The (10-10) surface of Rb2LiRhCl6 [P-3m1] (11.9 Å film) was studied in PBE0@PBE, where its E_vac − E_CBM equals 2.62 eV.

Within MACE-MPA-0 (machine-learned potential), V_Zn⁰ (site 2 of 3) in AlInO6Zn3 [R3m, rhombohedral] (33-atom supercell, referenced to the pure elements) is found to have a formation enthalpy of 5.22 eV.

Within LDA (VWN), CdPtSb3 [I4mm, tetragonal] is found to have a D(E) averaged from about 0.2 eV below to about 0.2 eV above E_F of 0.509 states/eV per atom.

N2Ti3 [R-3c, rhombohedral] was studied in PET-OMat-S (machine-learned potential), where its E_form equals -1.51 eV/atom.

CHf2N2Zr [Imm2, orthorhombic] was studied in PBE, where its D(E) averaged from about 0.4 eV below to about 0.4 eV above E_F equals 0.252 states/eV per atom.

Within PBEsol, the (110) surface of FeCoPt2 [Pmmm] (8.8 Å film) is found to have a net magnetization of 1.41 μB/atom.

A sheet of HfZrSe6 [Pm] (1 layer) was studied in PBE+D3(BJ) (remark: doubtful), where its E_vac − E_CBM equals 4.95 eV.

Within PBE, a (001) slab of diamond cubic Si [Fd-3m, cubic] (H-terminated 9.6 Å slab) is found to have an E_vac − E_CBM of 3.79 eV.

The (11-20) surface of Pb2SeTe [R-3m] (8.8 Å film) was studied in BLYP, where its valence band maximum below the vacuum level equals 4.54 eV.

Within PBE, a (001) slab of InS2Se2Ta [P2_1/c, monoclinic] (12.7 Å thick film) is found to have a computed smallest direct gap of 0.451 eV.

Within HSE06@PBE, the (100) surface of HfO2 [Pca21] (5.3 Å film) is found to have a valence band maximum below the vacuum level of 8.51 eV.

Within HSE06@PBE, the (111) surface of CaF2 [Fm-3m] (6.4 Å film) is found to have a computed band gap E_g of 8.55 eV. Measurements on bulk CaF2 (Fm-3m) find a band gap of 11.6 eV.

A freestanding sheet of MoSTe was studied in LDA (remark: doubtful), where its conduction-band effective mass equals 0.63 m₀.

Within PBEsol, Ta substituting for W in a sheet of WTe2 (14.3% Ta) (remark: doubtful: the moment doesn't fit the electron count, so bands are partly filled on this k-mesh) is found to have a computed max. energy gap near E_F of 1.114 eV and a computed occupied-unoccupied gap of 0.000 eV.

A (010) slab of In2N4ScY [C2/m, monoclinic] (5.0 Å thick film) was studied in PBEsol, where its mean distance to the closest neighbouring atom equals 2.213 Å, its slab thickness d between the centres of the outermost atoms equals 3.332 Å and its shortest interatomic distance equals 2.069 Å.

Within SevenNet-l3i5 (machine-learned potential), a (110) slab of periclase (MgO) (8.9 Å thick film) is found to have a specific surface energy of 2.06 J m⁻². Experiment gives MgO (Fm-3m) a surface energy of 1.2 J/m² (298 K).

Within PBEsol, Mo_Ti⁰ in Al12MoTi2W [I4/mmm, tetragonal] (32-atom supercell, referenced to the pure elements) is found to have a formation enthalpy of 0.45 eV.

Within PBEsol, V_N⁰ (site 3 of 4) in N3Sc2Y [P2/m, monoclinic] (24-atom supercell, referenced to the pure elements) is found to have a formation enthalpy of 3.51 eV.

The (100) surface of YMnAs2 [P4/nmm] (7.7 Å film) was studied in PBE, where its specific surface energy equals 1.17 J m⁻².

A freestanding sheet of IY was studied in r2SCAN, where its D(E) averaged from about 0.4 eV below to about 0.4 eV above E_F equals 1.105 states/eV per atom.

V_Se⁰ (3-fold site) in a sheet of SSb4Se2Te3 (periodic cell with 20 atoms) was studied in PBE+D3(BJ) (remark: doubtful), where its valence band maximum below the vacuum level equals 4.28 eV.

MgO6SnZn4 [Cm, monoclinic] was studied in LDA, where its bulk modulus equals 130 GPa.

A (110) slab of GeO4Si [I4_1md, tetragonal] (6.5 Å thick film) was studied in LDA, where its computed band gap E_g equals 2.89 eV.

Au substituting for Mg (site 1 of 2) in Mg2ZnO3 [C2/m] (1 in 12) was studied in PBE0@PBE, where its computed occupied-unoccupied gap equals 2.520 eV, its total spin moment m_s of the cell equals 1 Bohr magnetons and its largest on-site spin moment equals 0.472 Bohr magnetons.